First-principles data

DFT (r2SCAN) gives selenium at the Σ9 (114)[1-10] symmetric tilt grain boundary in bcc molybdenum (one segregated atom for every 0.84 nm² of boundary) (remark: not checked against measurements) a free-surface segregation energy from a substitutional site in bulk Mo (negative if bound) (solute left where the cleavage finds it) of -4.57 eV.